Calculated properties

1. Fe2GaV (Fm-3m, #225): r²SCAN density ρ 7.94 g cm⁻³, energy above the lowest-energy combination of other phases 18 meV/atom, cohesive energy E_c 4.37 eV/atom, density of states at the Fermi level 0.35 per eV per atom
2. BiSn (I-4m2, #119): r2SCAN+rVV10 density ρ 8.97 g cm⁻³, energy above the lowest-energy combination of other phases 91 meV/atom, cohesive energy E_c 2.92 eV/atom, density of states at the Fermi level 0.53 per eV per atom
3. Tb3Zn2 (I4/mmm), (001) surface: r²SCAN E_ads(H) from r2SCAN -0.80 eV, E_ads(Cl) from r2SCAN -3.23 eV, r²SCAN adsorption energy difference ΔE_H* − ΔE_Cl* 2.44 eV
4. orthorhombic trinickel bis(arsenate): a search for hops corrected in HSE06 (with a learned potential, which alone relaxed some or all structures) HSE06 diffusion barrier for interstitial copper along the most favourable path 0.994 eV